r2SCAN meta-GGA run on HgMg5Pd2Pt4 (#123), (001) facet finished: Ead (intact H2S, r2SCAN) = -0.29 eV
r2SCAN meta-GGA run on Pd7Te (#225), (111) facet finished: Ead (intact H2S, r2SCAN) = -0.79 eV
r2SCAN meta-GGA run on AsPPd (#198), (100) facet finished: Ead (intact H2S, r2SCAN) = -0.48 eV
r2SCAN meta-GGA run on Co3Ni (#194), (0001) facet finished: Ead (intact H2S, r2SCAN) = -0.53 eV
r2SCAN meta-GGA run on PbPt3Sb2 (#63), (010) facet finished: Ead (intact H2S, r2SCAN) = -0.15 eV
r2SCAN meta-GGA run on As6Pd2Rh (#61), (001) facet finished: Ead (intact H2S, r2SCAN) = -0.44 eV
r2SCAN meta-GGA run on L12 Cu3Pt, (111) facet finished: Ead (intact H2S, r2SCAN) = -0.61 eV
r2SCAN meta-GGA run on Cu2MnPd8 (#12), (51-1) facet finished: Ead (intact H2S, r2SCAN) = -0.83 eV
r2SCAN meta-GGA run on AsPd6Si2 (#189), (11-21) facet finished: Ead (intact H2S, r2SCAN) = -0.80 eV
r2SCAN meta-GGA run on MnNiSn (#63), (001) facet finished: Ead (intact H2S, r2SCAN) = -0.61 eV
r2SCAN meta-GGA run on Mn3PbPd6 (#123), (001) facet finished: Ead (intact H2S, r2SCAN) = -0.53 eV
r2SCAN meta-GGA run on Hf3Pd4As4 (Pm), (100) surface finished: Ead (intact H2S, r2SCAN) = -1.16 eV